## tetragonal Al3Mo5 (space group I4/mcm), (001) surface plane, 11.1 Å film
optB88-vdW results
average DOS within approximately ±0.2 eV of the Fermi level: 0.732 states/eV per atom